Relaxed structures from a DFT study of an adlayer of CH on Rh(100)

They can include metastable forms and reference structures, such as a clean host or a free molecule. Learned potentials proposed many of the starting structures, and made any amorphous part.

A slab (C9H9Rh80), relaxed in rev-vdW-DF2 with the first 48 atoms held:
98
Lattice="10.7803 0 0 0 10.7803 0 0 0 22.5" pbc="T T F"
Rh 0 0 6
Rh 2.695 0 6
Rh 5.39 0 6
Rh 8.085 0 6
Rh 0 2.695 6
Rh 2.695 2.695 6
Rh 5.39 2.695 6
Rh 8.085 2.695 6
Rh 0 5.39 6
Rh 2.695 5.39 6
Rh 5.39 5.39 6
Rh 8.085 5.39 6
Rh 0 8.085 6
Rh 2.695 8.085 6
Rh 5.39 8.085 6
Rh 8.085 8.085 6
Rh 1.347 1.347 7.906
Rh 4.043 1.347 7.906
Rh 6.738 1.347 7.906
Rh 9.433 1.347 7.906
Rh 1.347 4.043 7.906
Rh 4.043 4.043 7.906
Rh 6.738 4.043 7.906
Rh 9.433 4.043 7.906
Rh 1.347 6.738 7.906
Rh 4.043 6.738 7.906
Rh 6.738 6.738 7.906
Rh 9.433 6.738 7.906
Rh 1.347 9.433 7.906
Rh 4.043 9.433 7.906
Rh 6.738 9.433 7.906
Rh 9.433 9.433 7.906
Rh 0 0 9.811
Rh 2.695 0 9.811
Rh 5.39 0 9.811
Rh 8.085 0 9.811
Rh 0 2.695 9.811
Rh 2.695 2.695 9.811
Rh 5.39 2.695 9.811
Rh 8.085 2.695 9.811
Rh 0 5.39 9.811
Rh 2.695 5.39 9.811
Rh 5.39 5.39 9.811
Rh 8.085 5.39 9.811
Rh 0 8.085 9.811
Rh 2.695 8.085 9.811
Rh 5.39 8.085 9.811
Rh 8.085 8.085 9.811
Rh 1.346 1.349 11.724
Rh 4.043 1.345 11.676
Rh 6.739 1.349 11.724
Rh 9.433 1.349 11.662
Rh 1.346 4.042 11.662
Rh 4.043 4.042 11.722
Rh 6.739 4.043 11.662
Rh 9.433 4.043 11.727
Rh 1.346 6.736 11.724
Rh 4.043 6.739 11.675
Rh 6.739 6.736 11.724
Rh 9.433 6.736 11.662
Rh 1.35 9.432 11.676
Rh 4.043 9.433 11.706
Rh 6.736 9.433 11.675
Rh 9.433 9.433 11.722
Rh 0.003 0.007 13.674
Rh 8.085 0.007 13.674
Rh 0 2.696 13.674
Rh 2.688 2.691 13.674
Rh 5.398 2.692 13.674
Rh 8.088 2.695 13.674
Rh 0 5.388 13.674
Rh 2.688 5.391 13.674
Rh 5.399 5.391 13.674
Rh 8.087 5.388 13.674
Rh 0.004 8.077 13.674
Rh 2.712 8.1 13.745
Rh 5.375 8.1 13.745
Rh 8.085 8.077 13.674
Rh 2.711 10.764 13.746
Rh 5.375 10.764 13.745
C 9.432 1.357 14.506
C 1.339 4.043 14.506
C 6.746 4.043 14.505
C 9.433 6.729 14.505
C 4.042 1.451 14.56
C 4.042 6.635 14.559
C 1.244 9.434 14.559
C 6.841 9.434 14.559
C 4.043 9.432 14.654
H 9.433 1.357 15.615
H 1.339 4.042 15.615
H 6.746 4.042 15.615
H 9.434 6.728 15.615
H 4.042 1.432 15.667
H 4.042 6.651 15.666
H 1.263 9.433 15.666
H 6.825 9.433 15.666
H 4.043 9.432 15.759

A slab (C9H9Rh80), relaxed in rev-vdW-DF2 with the first 48 atoms held:
98
Lattice="10.7803 0 0 0 10.7803 0 0 0 22.5" pbc="T T F"
Rh 0 0 6
Rh 2.695 0 6
Rh 5.39 0 6
Rh 8.085 0 6
Rh 0 2.695 6
Rh 2.695 2.695 6
Rh 5.39 2.695 6
Rh 8.085 2.695 6
Rh 0 5.39 6
Rh 2.695 5.39 6
Rh 5.39 5.39 6
Rh 8.085 5.39 6
Rh 0 8.085 6
Rh 2.695 8.085 6
Rh 5.39 8.085 6
Rh 8.085 8.085 6
Rh 1.347 1.347 7.906
Rh 4.043 1.347 7.906
Rh 6.738 1.347 7.906
Rh 9.433 1.347 7.906
Rh 1.347 4.043 7.906
Rh 4.043 4.043 7.906
Rh 6.738 4.043 7.906
Rh 9.433 4.043 7.906
Rh 1.347 6.738 7.906
Rh 4.043 6.738 7.906
Rh 6.738 6.738 7.906
Rh 9.433 6.738 7.906
Rh 1.347 9.433 7.906
Rh 4.043 9.433 7.906
Rh 6.738 9.433 7.906
Rh 9.433 9.433 7.906
Rh 0 0 9.811
Rh 2.695 0 9.811
Rh 5.39 0 9.811
Rh 8.085 0 9.811
Rh 0 2.695 9.811
Rh 2.695 2.695 9.811
Rh 5.39 2.695 9.811
Rh 8.085 2.695 9.811
Rh 0 5.39 9.811
Rh 2.695 5.39 9.811
Rh 5.39 5.39 9.811
Rh 8.085 5.39 9.811
Rh 0 8.085 9.811
Rh 2.695 8.085 9.811
Rh 5.39 8.085 9.811
Rh 8.085 8.085 9.811
Rh 4.04 1.348 11.676
Rh 6.737 1.344 11.72
Rh 9.432 1.346 11.682
Rh 1.347 1.35 11.701
Rh 1.35 4.045 11.697
Rh 4.046 4.045 11.721
Rh 6.744 4.043 11.675
Rh 9.436 4.042 11.701
Rh 1.349 6.742 11.722
Rh 4.038 6.733 11.67
Rh 6.737 6.738 11.721
Rh 9.434 6.734 11.677
Rh 1.349 9.438 11.674
Rh 4.044 9.432 11.722
Rh 6.734 9.428 11.665
Rh 9.43 9.431 11.72
Rh 2.721 5.414 13.588
Rh 0.019 0.027 13.749
Rh 2.704 2.658 13.662
Rh 5.406 2.694 13.672
Rh 8.113 2.712 13.749
Rh 10.766 2.68 13.734
Rh 5.399 5.389 13.675
Rh 10.745 5.398 13.662
Rh 0.001 8.1 13.672
Rh 2.696 8.092 13.676
Rh 5.382 8.075 13.682
Rh 8.076 8.076 13.679
Rh 5.386 10.768 13.679
Rh 8.076 10.768 13.674
Rh 2.678 0.011 13.754
Rh 8.096 5.371 13.755
C 4.136 1.352 14.55
C 4.03 6.726 14.508
C 6.724 9.419 14.509
C 9.33 1.247 14.608
C 1.365 1.446 14.625
C 6.65 4.051 14.56
C 9.53 4.061 14.624
C 9.439 6.829 14.55
C 1.355 9.347 14.56
H 4.024 6.719 15.618
H 6.723 9.416 15.618
H 9.367 1.282 15.713
H 1.377 1.415 15.73
H 4.114 1.361 15.657
H 6.664 4.047 15.668
H 9.497 4.071 15.728
H 9.448 6.806 15.657
H 1.351 9.358 15.668

A slab (C10H10Rh80), relaxed in rev-vdW-DF2 with the first 48 atoms held:
100
Lattice="10.7803 0 0 0 10.7803 0 0 0 22.5" pbc="T T F"
Rh 0 0 6
Rh 2.695 0 6
Rh 5.39 0 6
Rh 8.085 0 6
Rh 0 2.695 6
Rh 2.695 2.695 6
Rh 5.39 2.695 6
Rh 8.085 2.695 6
Rh 0 5.39 6
Rh 2.695 5.39 6
Rh 5.39 5.39 6
Rh 8.085 5.39 6
Rh 0 8.085 6
Rh 2.695 8.085 6
Rh 5.39 8.085 6
Rh 8.085 8.085 6
Rh 1.347 1.347 7.906
Rh 4.043 1.347 7.906
Rh 6.738 1.347 7.906
Rh 9.433 1.347 7.906
Rh 1.347 4.043 7.906
Rh 4.043 4.043 7.906
Rh 6.738 4.043 7.906
Rh 9.433 4.043 7.906
Rh 1.347 6.738 7.906
Rh 4.043 6.738 7.906
Rh 6.738 6.738 7.906
Rh 9.433 6.738 7.906
Rh 1.347 9.433 7.906
Rh 4.043 9.433 7.906
Rh 6.738 9.433 7.906
Rh 9.433 9.433 7.906
Rh 0 0 9.811
Rh 2.695 0 9.811
Rh 5.39 0 9.811
Rh 8.085 0 9.811
Rh 0 2.695 9.811
Rh 2.695 2.695 9.811
Rh 5.39 2.695 9.811
Rh 8.085 2.695 9.811
Rh 0 5.39 9.811
Rh 2.695 5.39 9.811
Rh 5.39 5.39 9.811
Rh 8.085 5.39 9.811
Rh 0 8.085 9.811
Rh 2.695 8.085 9.811
Rh 5.39 8.085 9.811
Rh 8.085 8.085 9.811
Rh 1.348 1.347 11.72
Rh 4.043 1.344 11.669
Rh 6.738 1.347 11.72
Rh 9.433 1.351 11.669
Rh 1.345 4.043 11.67
Rh 4.043 4.043 11.716
Rh 6.741 4.043 11.67
Rh 9.433 4.043 11.704
Rh 1.348 6.738 11.72
Rh 4.043 6.741 11.67
Rh 6.738 6.738 11.72
Rh 9.433 6.735 11.67
Rh 1.351 9.433 11.67
Rh 4.043 9.433 11.704
Rh 6.735 9.433 11.669
Rh 9.433 9.433 11.716
Rh 0.011 0.011 13.673
Rh 8.074 0.011 13.674
Rh 2.684 2.683 13.673
Rh 5.402 2.683 13.673
Rh 8.102 2.712 13.745
Rh 10.764 2.712 13.744
Rh 2.684 5.401 13.674
Rh 5.402 5.401 13.674
Rh 8.102 5.373 13.744
Rh 10.764 5.373 13.744
Rh 0.012 8.074 13.674
Rh 2.712 8.102 13.744
Rh 5.374 8.101 13.744
Rh 8.074 8.074 13.673
Rh 2.712 10.763 13.744
Rh 5.373 10.763 13.744
C 9.433 1.252 14.564
C 4.043 1.443 14.564
C 1.444 4.042 14.564
C 6.642 4.042 14.564
C 4.043 6.641 14.564
C 9.433 6.834 14.564
C 1.251 9.433 14.564
C 6.834 9.433 14.564
C 9.434 4.043 14.654
C 4.042 9.432 14.654
H 9.434 1.268 15.671
H 4.044 1.426 15.671
H 1.428 4.041 15.671
H 6.659 4.041 15.671
H 4.044 6.657 15.671
H 9.433 6.817 15.671
H 1.268 9.432 15.671
H 6.817 9.432 15.671
H 9.434 4.043 15.759
H 4.043 9.431 15.759

A slab (C10H10Rh80), relaxed in rev-vdW-DF2 with the first 48 atoms held:
100
Lattice="10.7803 0 0 0 10.7803 0 0 0 22.5" pbc="T T F"
Rh 0 0 6
Rh 2.695 0 6
Rh 5.39 0 6
Rh 8.085 0 6
Rh 0 2.695 6
Rh 2.695 2.695 6
Rh 5.39 2.695 6
Rh 8.085 2.695 6
Rh 0 5.39 6
Rh 2.695 5.39 6
Rh 5.39 5.39 6
Rh 8.085 5.39 6
Rh 0 8.085 6
Rh 2.695 8.085 6
Rh 5.39 8.085 6
Rh 8.085 8.085 6
Rh 1.347 1.347 7.906
Rh 4.043 1.347 7.906
Rh 6.738 1.347 7.906
Rh 9.433 1.347 7.906
Rh 1.347 4.043 7.906
Rh 4.043 4.043 7.906
Rh 6.738 4.043 7.906
Rh 9.433 4.043 7.906
Rh 1.347 6.738 7.906
Rh 4.043 6.738 7.906
Rh 6.738 6.738 7.906
Rh 9.433 6.738 7.906
Rh 1.347 9.433 7.906
Rh 4.043 9.433 7.906
Rh 6.738 9.433 7.906
Rh 9.433 9.433 7.906
Rh 0 0 9.811
Rh 2.695 0 9.811
Rh 5.39 0 9.811
Rh 8.085 0 9.811
Rh 0 2.695 9.811
Rh 2.695 2.695 9.811
Rh 5.39 2.695 9.811
Rh 8.085 2.695 9.811
Rh 0 5.39 9.811
Rh 2.695 5.39 9.811
Rh 5.39 5.39 9.811
Rh 8.085 5.39 9.811
Rh 0 8.085 9.811
Rh 2.695 8.085 9.811
Rh 5.39 8.085 9.811
Rh 8.085 8.085 9.811
Rh 1.348 1.349 11.723
Rh 4.041 1.35 11.657
Rh 9.433 1.342 11.673
Rh 6.736 1.352 11.721
Rh 1.349 4.04 11.657
Rh 4.042 4.041 11.724
Rh 6.738 4.047 11.673
Rh 9.435 4.038 11.721
Rh 1.352 6.735 11.721
Rh 4.048 6.737 11.673
Rh 6.741 6.74 11.703
Rh 9.434 6.737 11.68
Rh 1.343 9.433 11.672
Rh 4.039 9.435 11.721
Rh 6.737 9.433 11.681
Rh 9.43 9.43 11.703
Rh 2.69 0.009 13.676
Rh 5.38 0.009 13.667
Rh 0.009 2.687 13.676
Rh 2.696 2.694 13.677
Rh 5.382 2.7 13.676
Rh 8.085 2.693 13.676
Rh 0.012 5.378 13.667
Rh 2.703 5.381 13.676
Rh 5.409 5.408 13.746
Rh 8.071 5.415 13.746
Rh 2.697 8.085 13.675
Rh 5.418 8.07 13.748
Rh 10.755 8.1 13.746
Rh 8.1 10.752 13.748
Rh 10.762 10.762 13.746
Rh 8.087 8.084 13.824
C 4.031 1.359 14.51
C 1.358 4.032 14.509
C 9.437 1.449 14.562
C 6.731 3.942 14.561
C 9.549 6.622 14.628
C 3.941 6.733 14.562
C 1.449 9.44 14.561
C 6.619 9.55 14.63
C 6.727 6.726 14.672
C 9.444 9.443 14.672
H 4.029 1.361 15.62
H 1.362 4.028 15.619
H 9.436 1.428 15.669
H 6.733 3.96 15.668
H 3.962 6.735 15.669
H 9.518 6.653 15.732
H 1.43 9.437 15.668
H 6.653 9.516 15.734
H 6.72 6.718 15.776
H 9.453 9.45 15.776

A slab (C10H10Rh80), relaxed in rev-vdW-DF2 with the first 48 atoms held:
100
Lattice="10.7803 0 0 0 10.7803 0 0 0 22.5" pbc="T T F"
Rh 0 0 6
Rh 2.695 0 6
Rh 5.39 0 6
Rh 8.085 0 6
Rh 0 2.695 6
Rh 2.695 2.695 6
Rh 5.39 2.695 6
Rh 8.085 2.695 6
Rh 0 5.39 6
Rh 2.695 5.39 6
Rh 5.39 5.39 6
Rh 8.085 5.39 6
Rh 0 8.085 6
Rh 2.695 8.085 6
Rh 5.39 8.085 6
Rh 8.085 8.085 6
Rh 1.347 1.347 7.906
Rh 4.043 1.347 7.906
Rh 6.738 1.347 7.906
Rh 9.433 1.347 7.906
Rh 1.347 4.043 7.906
Rh 4.043 4.043 7.906
Rh 6.738 4.043 7.906
Rh 9.433 4.043 7.906
Rh 1.347 6.738 7.906
Rh 4.043 6.738 7.906
Rh 6.738 6.738 7.906
Rh 9.433 6.738 7.906
Rh 1.347 9.433 7.906
Rh 4.043 9.433 7.906
Rh 6.738 9.433 7.906
Rh 9.433 9.433 7.906
Rh 0 0 9.811
Rh 2.695 0 9.811
Rh 5.39 0 9.811
Rh 8.085 0 9.811
Rh 0 2.695 9.811
Rh 2.695 2.695 9.811
Rh 5.39 2.695 9.811
Rh 8.085 2.695 9.811
Rh 0 5.39 9.811
Rh 2.695 5.39 9.811
Rh 5.39 5.39 9.811
Rh 8.085 5.39 9.811
Rh 0 8.085 9.811
Rh 2.695 8.085 9.811
Rh 5.39 8.085 9.811
Rh 8.085 8.085 9.811
Rh 4.043 1.344 11.673
Rh 9.433 1.344 11.673
Rh 1.347 1.351 11.722
Rh 6.738 1.351 11.722
Rh 1.347 4.042 11.658
Rh 4.043 4.043 11.723
Rh 6.738 4.043 11.658
Rh 9.433 4.043 11.723
Rh 1.347 6.734 11.722
Rh 4.043 6.741 11.673
Rh 6.738 6.734 11.722
Rh 9.433 6.741 11.673
Rh 1.347 9.433 11.681
Rh 4.043 9.433 11.7
Rh 6.738 9.433 11.681
Rh 9.433 9.433 11.7
Rh 0.006 2.692 13.676
Rh 2.689 2.693 13.676
Rh 5.396 2.694 13.676
Rh 8.079 2.693 13.676
Rh 0.006 5.391 13.676
Rh 2.689 5.392 13.676
Rh 5.396 5.392 13.676
Rh 8.079 5.392 13.676
Rh 2.711 8.099 13.742
Rh 5.375 8.1 13.743
Rh 8.101 8.1 13.743
Rh 10.765 8.099 13.743
Rh 2.71 10.765 13.743
Rh 5.374 10.766 13.743
Rh 8.101 10.766 13.743
Rh 10.765 10.765 13.742
C 1.347 4.042 14.509
C 6.738 4.043 14.509
C 4.043 1.456 14.563
C 9.432 1.456 14.563
C 4.042 6.629 14.563
C 9.433 6.629 14.564
C 1.347 9.433 14.612
C 6.738 9.433 14.613
C 4.043 9.433 14.66
C 9.432 9.433 14.66
H 1.347 4.042 15.618
H 6.738 4.043 15.619
H 4.043 1.436 15.67
H 9.433 1.436 15.67
H 4.042 6.649 15.67
H 9.433 6.649 15.67
H 1.348 9.433 15.716
H 6.738 9.433 15.717
H 4.043 9.433 15.764
H 9.432 9.433 15.764

A slab (C10H10Rh80), relaxed in rev-vdW-DF2 with the first 48 atoms held:
100
Lattice="10.7803 0 0 0 10.7803 0 0 0 22.5" pbc="T T F"
Rh 0 0 6
Rh 2.695 0 6
Rh 5.39 0 6
Rh 8.085 0 6
Rh 0 2.695 6
Rh 2.695 2.695 6
Rh 5.39 2.695 6
Rh 8.085 2.695 6
Rh 0 5.39 6
Rh 2.695 5.39 6
Rh 5.39 5.39 6
Rh 8.085 5.39 6
Rh 0 8.085 6
Rh 2.695 8.085 6
Rh 5.39 8.085 6
Rh 8.085 8.085 6
Rh 1.347 1.347 7.906
Rh 4.043 1.347 7.906
Rh 6.738 1.347 7.906
Rh 9.433 1.347 7.906
Rh 1.347 4.043 7.906
Rh 4.043 4.043 7.906
Rh 6.738 4.043 7.906
Rh 9.433 4.043 7.906
Rh 1.347 6.738 7.906
Rh 4.043 6.738 7.906
Rh 6.738 6.738 7.906
Rh 9.433 6.738 7.906
Rh 1.347 9.433 7.906
Rh 4.043 9.433 7.906
Rh 6.738 9.433 7.906
Rh 9.433 9.433 7.906
Rh 0 0 9.811
Rh 2.695 0 9.811
Rh 5.39 0 9.811
Rh 8.085 0 9.811
Rh 0 2.695 9.811
Rh 2.695 2.695 9.811
Rh 5.39 2.695 9.811
Rh 8.085 2.695 9.811
Rh 0 5.39 9.811
Rh 2.695 5.39 9.811
Rh 5.39 5.39 9.811
Rh 8.085 5.39 9.811
Rh 0 8.085 9.811
Rh 2.695 8.085 9.811
Rh 5.39 8.085 9.811
Rh 8.085 8.085 9.811
Rh 4.043 1.334 11.715
Rh 9.433 1.348 11.72
Rh 1.351 1.353 11.677
Rh 6.734 1.353 11.677
Rh 1.347 4.045 11.7
Rh 4.043 4.035 11.701
Rh 6.738 4.045 11.7
Rh 9.433 4.043 11.686
Rh 1.348 6.738 11.68
Rh 4.043 6.735 11.696
Rh 6.737 6.738 11.68
Rh 9.433 6.742 11.721
Rh 1.345 9.434 11.718
Rh 4.043 9.423 11.671
Rh 6.741 9.434 11.718
Rh 9.433 9.438 11.66
Rh 8.09 0.008 13.68
Rh 10.776 0.008 13.68
Rh 2.657 2.686 13.662
Rh 5.428 2.686 13.662
Rh 0.022 5.376 13.75
Rh 2.681 5.41 13.736
Rh 5.404 5.41 13.736
Rh 8.063 5.376 13.75
Rh 2.714 8.062 13.748
Rh 5.371 8.062 13.748
Rh 8.092 8.098 13.671
Rh 10.774 8.098 13.671
Rh 2.699 10.766 13.669
Rh 5.387 10.766 13.669
Rh 0.011 2.715 13.755
Rh 8.075 2.715 13.755
C 9.433 9.447 14.514
C 1.358 1.253 14.551
C 6.728 1.253 14.551
C 1.458 4.024 14.631
C 6.627 4.024 14.631
C 9.433 4.039 14.601
C 4.043 6.657 14.64
C 1.245 6.843 14.611
C 6.841 6.843 14.611
C 4.043 9.52 14.563
H 9.433 9.453 15.623
H 1.362 1.278 15.659
H 6.723 1.278 15.659
H 1.414 4.014 15.735
H 6.672 4.014 15.735
H 9.433 4.044 15.707
H 4.043 6.699 15.744
H 1.282 6.805 15.714
H 6.804 6.805 15.714
H 4.043 9.504 15.67

A slab (C12H12Rh80), relaxed in rev-vdW-DF2 with the first 48 atoms held:
104
Lattice="10.7803 0 0 0 10.7803 0 0 0 22.5" pbc="T T F"
Rh 0 0 6
Rh 2.695 0 6
Rh 5.39 0 6
Rh 8.085 0 6
Rh 0 2.695 6
Rh 2.695 2.695 6
Rh 5.39 2.695 6
Rh 8.085 2.695 6
Rh 0 5.39 6
Rh 2.695 5.39 6
Rh 5.39 5.39 6
Rh 8.085 5.39 6
Rh 0 8.085 6
Rh 2.695 8.085 6
Rh 5.39 8.085 6
Rh 8.085 8.085 6
Rh 1.347 1.347 7.906
Rh 4.043 1.347 7.906
Rh 6.738 1.347 7.906
Rh 9.433 1.347 7.906
Rh 1.347 4.043 7.906
Rh 4.043 4.043 7.906
Rh 6.738 4.043 7.906
Rh 9.433 4.043 7.906
Rh 1.347 6.738 7.906
Rh 4.043 6.738 7.906
Rh 6.738 6.738 7.906
Rh 9.433 6.738 7.906
Rh 1.347 9.433 7.906
Rh 4.043 9.433 7.906
Rh 6.738 9.433 7.906
Rh 9.433 9.433 7.906
Rh 0 0 9.811
Rh 2.695 0 9.811
Rh 5.39 0 9.811
Rh 8.085 0 9.811
Rh 0 2.695 9.811
Rh 2.695 2.695 9.811
Rh 5.39 2.695 9.811
Rh 8.085 2.695 9.811
Rh 0 5.39 9.811
Rh 2.695 5.39 9.811
Rh 5.39 5.39 9.811
Rh 8.085 5.39 9.811
Rh 0 8.085 9.811
Rh 2.695 8.085 9.811
Rh 5.39 8.085 9.811
Rh 8.085 8.085 9.811
Rh 1.347 1.348 11.699
Rh 6.738 1.347 11.716
Rh 9.437 1.344 11.68
Rh 4.039 1.351 11.68
Rh 1.351 4.039 11.68
Rh 4.043 4.042 11.699
Rh 6.734 4.046 11.68
Rh 9.433 4.043 11.716
Rh 1.347 6.738 11.716
Rh 4.046 6.734 11.68
Rh 6.738 6.737 11.699
Rh 9.429 6.742 11.68
Rh 1.344 9.437 11.68
Rh 4.043 9.432 11.716
Rh 6.741 9.429 11.68
Rh 9.433 9.433 11.699
Rh 8.085 2.696 13.649
Rh 0 5.392 13.649
Rh 2.695 8.084 13.649
Rh 5.39 10.779 13.649
Rh -0.001 0.002 13.826
Rh 2.664 0.03 13.752
Rh 0.032 2.666 13.751
Rh 2.696 2.694 13.826
Rh 5.359 2.725 13.752
Rh 2.726 5.358 13.752
Rh 5.391 5.388 13.827
Rh 8.055 5.422 13.752
Rh 5.421 8.053 13.752
Rh 8.085 8.086 13.827
Rh 10.749 8.118 13.751
Rh 8.116 10.75 13.751
C 4.155 1.234 14.644
C 9.321 1.46 14.644
C 6.849 3.931 14.644
C 1.235 4.156 14.645
C 9.545 6.627 14.645
C 3.93 6.849 14.645
C 1.46 9.32 14.644
C 6.626 9.544 14.644
C 1.348 1.348 14.703
C 4.043 4.041 14.703
C 6.737 6.737 14.703
C 9.433 9.434 14.703
H 4.113 1.276 15.747
H 9.362 1.419 15.747
H 6.809 3.972 15.747
H 1.277 4.114 15.748
H 9.503 6.668 15.747
H 3.972 6.807 15.748
H 1.418 9.362 15.747
H 6.668 9.503 15.747
H 1.348 1.348 15.807
H 4.043 4.041 15.807
H 6.738 6.737 15.807
H 9.433 9.434 15.807

A slab (C12H12Rh80), relaxed in rev-vdW-DF2 with the first 48 atoms held:
104
Lattice="10.7803 0 0 0 10.7803 0 0 0 22.5" pbc="T T F"
Rh 0 0 6
Rh 2.695 0 6
Rh 5.39 0 6
Rh 8.085 0 6
Rh 0 2.695 6
Rh 2.695 2.695 6
Rh 5.39 2.695 6
Rh 8.085 2.695 6
Rh 0 5.39 6
Rh 2.695 5.39 6
Rh 5.39 5.39 6
Rh 8.085 5.39 6
Rh 0 8.085 6
Rh 2.695 8.085 6
Rh 5.39 8.085 6
Rh 8.085 8.085 6
Rh 1.347 1.347 7.906
Rh 4.043 1.347 7.906
Rh 6.738 1.347 7.906
Rh 9.433 1.347 7.906
Rh 1.347 4.043 7.906
Rh 4.043 4.043 7.906
Rh 6.738 4.043 7.906
Rh 9.433 4.043 7.906
Rh 1.347 6.738 7.906
Rh 4.043 6.738 7.906
Rh 6.738 6.738 7.906
Rh 9.433 6.738 7.906
Rh 1.347 9.433 7.906
Rh 4.043 9.433 7.906
Rh 6.738 9.433 7.906
Rh 9.433 9.433 7.906
Rh 0 0 9.811
Rh 2.695 0 9.811
Rh 5.39 0 9.811
Rh 8.085 0 9.811
Rh 0 2.695 9.811
Rh 2.695 2.695 9.811
Rh 5.39 2.695 9.811
Rh 8.085 2.695 9.811
Rh 0 5.39 9.811
Rh 2.695 5.39 9.811
Rh 5.39 5.39 9.811
Rh 8.085 5.39 9.811
Rh 0 8.085 9.811
Rh 2.695 8.085 9.811
Rh 5.39 8.085 9.811
Rh 8.085 8.085 9.811
Rh 1.354 1.345 11.691
Rh 9.44 1.34 11.684
Rh 4.045 1.354 11.691
Rh 6.743 1.353 11.711
Rh 1.345 4.037 11.691
Rh 4.037 4.045 11.691
Rh 6.731 4.05 11.684
Rh 9.427 4.037 11.711
Rh 1.341 6.731 11.684
Rh 4.038 6.744 11.711
Rh 6.735 6.744 11.691
Rh 9.427 6.734 11.691
Rh 1.353 9.427 11.711
Rh 4.05 9.44 11.684
Rh 6.744 9.436 11.691
Rh 9.436 9.427 11.691
Rh 2.738 0.03 13.743
Rh 10.773 0.008 13.735
Rh 0.029 2.654 13.743
Rh 5.359 2.737 13.743
Rh 8.085 2.695 13.655
Rh 0.009 5.398 13.736
Rh 2.654 5.361 13.743
Rh 5.398 5.383 13.736
Rh 8.044 5.418 13.743
Rh 10.751 8.044 13.742
Rh 2.695 8.085 13.655
Rh 5.42 8.128 13.743
Rh 5.383 10.773 13.735
Rh 8.128 10.75 13.743
Rh 2.694 2.695 13.831
Rh 8.085 8.084 13.83
C 9.332 1.447 14.631
C 6.838 3.942 14.631
C 1.448 6.838 14.631
C 3.942 9.333 14.631
C 1.346 1.235 14.666
C 4.156 1.346 14.666
C 1.233 4.044 14.666
C 4.044 4.157 14.666
C 9.434 6.624 14.667
C 6.625 6.736 14.666
C 9.547 9.435 14.666
C 6.736 9.546 14.666
H 9.383 1.395 15.733
H 6.786 3.994 15.733
H 1.397 6.787 15.733
H 3.994 9.385 15.733
H 1.34 1.288 15.769
H 4.103 1.34 15.769
H 1.287 4.05 15.769
H 4.05 4.104 15.769
H 6.678 6.73 15.769
H 9.44 6.677 15.769
H 9.495 9.441 15.769
H 6.73 9.493 15.769

A slab (C12H12Rh80), relaxed in rev-vdW-DF2 with the first 48 atoms held:
104
Lattice="10.7803 0 0 0 10.7803 0 0 0 22.5" pbc="T T F"
Rh 0 0 6
Rh 2.695 0 6
Rh 5.39 0 6
Rh 8.085 0 6
Rh 0 2.695 6
Rh 2.695 2.695 6
Rh 5.39 2.695 6
Rh 8.085 2.695 6
Rh 0 5.39 6
Rh 2.695 5.39 6
Rh 5.39 5.39 6
Rh 8.085 5.39 6
Rh 0 8.085 6
Rh 2.695 8.085 6
Rh 5.39 8.085 6
Rh 8.085 8.085 6
Rh 1.347 1.347 7.906
Rh 4.043 1.347 7.906
Rh 6.738 1.347 7.906
Rh 9.433 1.347 7.906
Rh 1.347 4.043 7.906
Rh 4.043 4.043 7.906
Rh 6.738 4.043 7.906
Rh 9.433 4.043 7.906
Rh 1.347 6.738 7.906
Rh 4.043 6.738 7.906
Rh 6.738 6.738 7.906
Rh 9.433 6.738 7.906
Rh 1.347 9.433 7.906
Rh 4.043 9.433 7.906
Rh 6.738 9.433 7.906
Rh 9.433 9.433 7.906
Rh 0 0 9.811
Rh 2.695 0 9.811
Rh 5.39 0 9.811
Rh 8.085 0 9.811
Rh 0 2.695 9.811
Rh 2.695 2.695 9.811
Rh 5.39 2.695 9.811
Rh 8.085 2.695 9.811
Rh 0 5.39 9.811
Rh 2.695 5.39 9.811
Rh 5.39 5.39 9.811
Rh 8.085 5.39 9.811
Rh 0 8.085 9.811
Rh 2.695 8.085 9.811
Rh 5.39 8.085 9.811
Rh 8.085 8.085 9.811
Rh 1.346 1.345 11.684
Rh 4.043 1.346 11.693
Rh 6.739 1.345 11.684
Rh 9.433 1.354 11.695
Rh 1.346 4.039 11.694
Rh 4.043 4.042 11.706
Rh 6.739 4.039 11.694
Rh 9.433 4.046 11.69
Rh 1.35 6.734 11.68
Rh 4.043 6.738 11.693
Rh 6.736 6.734 11.68
Rh 9.433 6.747 11.716
Rh 1.346 9.429 11.716
Rh 4.043 9.431 11.684
Rh 6.739 9.429 11.716
Rh 9.433 9.445 11.67
Rh 2.716 0.009 13.74
Rh 5.369 0.009 13.74
Rh 8.108 0.025 13.741
Rh 10.757 0.025 13.741
Rh 2.662 2.666 13.736
Rh 5.423 2.666 13.736
Rh 0.029 5.364 13.741
Rh 2.676 5.407 13.736
Rh 5.409 5.407 13.736
Rh 8.056 5.364 13.741
Rh 0 8.101 13.667
Rh 8.085 8.101 13.667
Rh 8.093 2.702 13.821
Rh 10.772 2.702 13.821
Rh 2.714 8.06 13.751
Rh 5.371 8.06 13.751
C 1.245 6.844 14.622
C 6.84 6.844 14.622
C 9.433 9.332 14.59
C 4.043 9.424 14.614
C 1.357 1.235 14.67
C 6.729 1.235 14.67
C 9.433 1.327 14.697
C 4.043 1.437 14.654
C 1.456 4.051 14.666
C 6.629 4.051 14.666
C 9.433 4.17 14.68
C 4.043 6.641 14.653
H 1.288 6.799 15.725
H 6.797 6.799 15.725
H 4.043 9.423 15.719
H 9.433 9.365 15.695
H 1.362 1.302 15.771
H 6.723 1.302 15.771
H 9.433 1.314 15.8
H 4.043 1.369 15.755
H 1.399 4.056 15.769
H 6.686 4.056 15.769
H 9.433 4.118 15.783
H 4.043 6.696 15.756
